First-principles data

With DFT (r2SCAN), we obtain for wurtzite-type GaN with yttrium substituted on 16.7% of the cation sites ((0001) monodomain film, in-plane biaxial strain +3%, a single quasi-random Ga40Y8N48 configuration) (remark: the same calculation in r2SCAN+rVV10 missed its lab check) an effective piezoelectric coefficient d33,f of a clamped film along the film normal of 7.32 pm/V.